[r2SCAN + Landauer transport] O impurity at an interstitial site in the Σ75 asymmetric GB of fcc Cu, θ = 52.2°, (3 -4 0)/(2 -11 10), stability rank 2 (of 96 sites, from the most stable down) by ML interatomic potential, 1.04 solute atoms per nm² of area (remark: this method missed its lab check on pure metals' clean boundaries): specific resistance added to the clean boundary's = 0.109 fΩ m², specific resistance = 0.305 fΩ m², mean electron reflection probability = 26.3 %, Landauer conductance per area = 0.8611 ×10¹⁵ S/m²
[LAK + Landauer transport] F at the Σ5 symmetric tilt GB in bcc Mo with boundary plane (310) and tilt axis [001], interstitial solute, 1.27×10¹⁴ atoms/cm² (remark: the same calculation in r2SCAN missed its lab check on pure metals' clean boundaries; may not be converged): specific resistance added to the clean boundary's = 0.137 fΩ m², specific resistance = 0.840 fΩ m², mean electron reflection probability = 49.8 %, Landauer conductance per area = 0.5934 ×10¹⁵ S/m²
[LAK + Landauer transport] Ta at the symmetric tilt GB in hcp Ru with boundary plane (20-21) and tilt axis [1-210], solute in place of Ru, solute density per area 1.39 nm⁻² (remark: the same calculation in r2SCAN missed its lab check on pure metals' clean boundaries; may not be converged): specific resistance added to the clean boundary's = 0.077 fΩ m², specific resistance = 0.544 fΩ m², mean electron reflection probability = 45.0 %, Landauer conductance per area = 0.8274 ×10¹⁵ S/m²